DFT (PBEsol) gives Cu4As [I4/m] a formation enthalpy of 0.04 eV/atom. r2SCAN+SOC predicts that Sr2IrCdIn [Cm] (remark: doubtful: it includes the strain energy of another functional's geometry) has a formation enthalpy of -0.37 eV/atom. r2SCAN+rVV10 predicts that pucherite (BVO) has a formation enthalpy of -2.16 eV/atom. MACE-MPA-0 (machine-learned potential) gives Ba3PdO4 [I4/mmm] a formation enthalpy of -2.09 eV/atom. DFT (PBEsol) predicts that Fe2HfF8 [I-42m] has a formation enthalpy of -2.68 eV/atom. PET-OMAD-S (machine-learned potential) predicts that Sr2Mo3WS12 [C2] has a formation enthalpy of -0.86 eV/atom. MACE-MPA-0 (machine-learned potential) gives Ru3Co5 [Pmm2] a formation enthalpy of 0.12 eV/atom. PET-MAD-S 1.6 (machine-learned potential) gives AgCuIn2S4 [I-42m] a formation enthalpy of -0.62 eV/atom. DFT (r2SCAN) gives Mg8SiSn3 [Pm-3m] a formation enthalpy of -0.23 eV/atom. BEEF-vdW predicts that Ti2Sn [I4/mmm] has a formation enthalpy of -0.28 eV/atom. optB86b-vdW gives HfTiVSi2Ge [Pmmn] (remark: doubtful: it includes the strain energy of another functional's geometry) a formation enthalpy of -0.38 eV/atom. OFR2 gives YCuBC [P4/nmm] (remark: doubtful: it includes the strain energy of another functional's geometry) a formation enthalpy of -0.46 eV/atom.